Simulation summary

According to RPBE ΔSCF on r2SCAN+rVV10 geometries, a surface Cu atom (bonded to 9 Cu, and to 2 C of the adsorbate; 0.1 Å above the adsorbate-free surface's top heavy atom) beside reacted MgCp2 (split into C5H5Mg (on Cu) and C5H5 (on Cu)) on clean Cu(111) (1.14 nm⁻² coverage) (remark: its lab check passed, but had no case like this; other products may be lower) has a core-level Cu 2p3/2 binding energy (from the Fermi level, calibrated to one measured line) of 932.75 eV and a core-level Cu 2p3/2 binding-energy shift (relative to the substrate's own line) of -0.06 eV.

At the r2SCAN+rVV10 level, one Hf atom on free-standing pristine monolayer 1H-WSe2 (remark: not checked against measurements; a trap on the path costs more to leave; the highest hop lies on one face, not in the crossing; assumes that the spin changes freely) shows a barrier to pass through the sheet from where it lands of 0.42 eV.

At the r2SCAN with HSE06 band edges + a polaron self-interaction correction level, yttrium substituting for gallium in alpha-gallium oxide (R-3c, No. 167) (remark: less sure for a partly filled d or f shell; the host's gap may be too narrow) shows a transition level above valence band (+1/0) of 0.83 eV and a transition level below conduction band (+1/0) of 3.81 eV.

At the LC-ωPBE-D3(BJ)/SMD//B3LYP-D4 level, the aqueous cleavage of the Zr-O bond of Zr(OH)3-OSi(OH)3 (a cluster model of a silicate of Zr) by OH⁻ (3 further explicit waters, etchant at 1 mol/L, hydrolysis) (remark: this method missed its lab check; includes the metal's uptake of water; the metal may hold too few waters; forms with a further bridge, which can be much lower, were left out) shows a Gibbs energy of the reactant complex relative to the separated reactants (25 °C) of -67.5 kJ/mol, a Gibbs energy of the transition state relative to the separated reactants (Zr-O breaks, 25 °C) of -20.8 kJ/mol and a Gibbs energy of the product complex relative to the separated reactants (25 °C) of -46.5 kJ/mol.

According to r2SCAN+rVV10, a surface Al atom (bonded to 9 Al; level with the surface's top heavy atom; one of 16 alike) of clean Al(111) has a shortest bond length Al-Al of 2.82 Å and a longest bond length Al-Al of 2.83 Å.

According to PBEsol, the band of the Hf-N stretch of N bonded to two C and Hf (mixed with the rock of CH3 bonded to C; 2 modes per cell) at the reacting site after the step O-H* + O-Hf(NEtMe)3* → (O)2Hf(NEtMe)2* + HNEtMe (earlier: Hf(NEtMe)4 binds at O-H and loses NEtMe as HNEtMe) on SiO2 (amorphous, surface OH: 4.1 nm⁻²) (1.5 nm² supercell) (remark: not checked against measurements; one small patch, and a learned potential made the glass; the product may have lower forms; rough, from few k-points) has an infrared intensity (per cell, summed over both in-plane directions) of 38 km/mol.

At the transition-state theory on HSE06-D3(BJ)//r2SCAN+rVV10 level, the reaction O-H* + Hf(MeCp)2Me(OMe) → O-Hf(MeCp)2Me* + MeOH (Hf(MeCp)2Me(OMe) = methoxo(methyl)bis(methylcyclopentadienyl)hafnium) at a full inhibitor layer of butylphosphonic acid (bound by BuPO3H2 + OH* → PC4H10O3* + H2O; 3.3 per nm²), less one molecule per cell, on amorphous HfO2 with 6.7 OH per 100 Å² of surface (cell footprint 1.19 nm², gas pressure set to 10 Pa) (remark: not checked against measurements; from a constrained structure, not a true saddle; one patch of a glass that a learned potential made; with estimated vibrations) shows a log10 of the rate constant of the reaction from the adsorbed state in s⁻¹ (250 °C) of 0.6.

At the PBEsol level, a beryllium substitutional in α-cobalt (remark: the same calculation in RPBE missed its lab check) shows a relaxation volume of -2.5 Å³, a slope of the formation energy with tensile biaxial strain in the (001) plane of 58 meV/% and a slope of the formation energy with tensile strain under uniaxial stress along [100] of 17 meV/%.